First-principles data

## MgSc2GeO6 (space group R-3)
DFT-PBEsol results
lowest optical-branch frequency at the BZ center (negative for an imaginary mode): 229.0 cm-1
mean clamped-ion dielectric constant: 4.295
directionally averaged lattice thermal conductivity κL at 300 K: 10.80 W m⁻¹ K⁻¹
lattice thermal conductivity perpendicular to the c axis at 300 K: 11.46 W m⁻¹ K⁻¹
c-axis phonon thermal conductivity κph at T = 300 K: 9.493 W m⁻¹ K⁻¹
direction-averaged lattice contribution to the thermal conductivity at 300 K with every element isotopically pure: 10.88 W m⁻¹ K⁻¹

## ordered Cs₀.₅K₀.₅Br (space group R3̄m), under 3 GPa
DFT-HSE06 results
lowest optical-branch frequency at the BZ center (negative for an imaginary mode): 76.09 cm-1

## AsGeMo (space group P3₂12)
MACE-MPA-0 (machine-learned potential) results
lowest optical-branch frequency at the BZ center (negative for an imaginary mode): -29.05 cm-1

## ordered Ba₂Si₀.₅Ge₀.₅O₄ (space group Pmn2₁), under 4 GPa
DFT-PBEsol results
lowest optical-branch frequency at the BZ center (negative for an imaginary mode): 51.80 cm-1

## Al₂CaO₆Zr (space group R3)
DFT-PBEsol results
lowest optical-branch frequency at the BZ center (negative for an imaginary mode): 166.0 cm-1
mean clamped-ion dielectric constant: 4.164
directionally averaged long-wavelength refractive index: 2.041
refractive index difference ne − no: -0.069

## SbInF6 (space group R-3)
PET-MAD-S 1.6+D3(BJ) (machine-learned potential) results
lowest optical-branch frequency at the BZ center (negative for an imaginary mode): 80.66 cm-1

## ordered Hf₀.₅Zr₀.₅V₅ (space group C2/m), (001) biaxial strain, ε∥ = +1.6%, ε⊥ = 0
DFT-PBEsol results
lowest optical-branch frequency at the BZ center (negative for an imaginary mode): -102.4 cm-1

## iron(II) oxide (space group P4₂/mmc)
DFT-PBEsol results
remark: not the ground state
lowest optical-branch frequency at the BZ center (negative for an imaginary mode): 172.9 cm-1

## Ga₃Hf₂Zr (space group Cmmm)
MACE-MPA-0 (machine-learned potential) results
lowest optical-branch frequency at the BZ center (negative for an imaginary mode): 83.78 cm-1

## STeTi (space group C2/m)
DFT (LDA) results
lowest optical-branch frequency at the BZ center (negative for an imaginary mode): 95.06 cm-1

## lead diselenide (space group I4/mcm)
SOGGA results
lowest optical-branch frequency at the BZ center (negative for an imaginary mode): -51.87 cm-1

## Au₂Mn (space group I4/mmm)
DFT-HSE06 results
lowest optical-branch frequency at the BZ center (negative for an imaginary mode): 97.76 cm-1